formula & symmetry & case & method & remark & heat of formation [eV atom⁻¹] & experiment \\
\hline
Sr$_3$PbS$_4$ & No. 123 & - & LDA & - & -1.90 & - \\
Sn$_6$Ge$_5$Si & No. 156 & - & r²SCAN & - & 0.13 & - \\
PbCd$_6$Te$_7$ & No. 160 & - & AM05 & doubtful: it includes the strain energy of another functional's geometry & -0.31 & - \\
Y$_4$SnTe$_4$ & No. 12 & - & r²SCAN & - & -1.54 & - \\
K$_2$PbSnGeS$_4$ & No. 8 & - & LDA & doubtful: it includes the strain energy of another functional's geometry & -0.89 & - \\
LaNi$_4$Co & No. 65 & - & r²SCAN & doubtful: it includes the strain energy of another functional's geometry & -0.18 & LaNi4Co (CaCu5 type, P6/mmm): formation enthalpy -147.3 kJ/mol (298 K) \\
SnS (tin monosulfide) & No. 221 & - & GGA-PBEsol & - & -0.23 & SnS (Pnma): formation enthalpy -100 kJ/mol (298 K) \\
NaAuSe & No. 63 & - & HSE & - & -0.71 & - \\
TiPd2Al & P63/mmc & - & MS-B86bl & doubtful: it includes the strain energy of another functional's geometry & -0.76 & - \\
Ag$_2$HgSiSe$_2$Te$_2$ & No. 8 & Cm chemical order, 58% hetero-pairs & PET-MAD-S 1.6 (machine-learned potential) & - & -0.22 & - \\
Ni$_5$InAs & No. 123 & - & r²SCAN & - & -0.19 & - \\
LiCuSe & No. 194 & - & LDA & - & -0.63 & - \\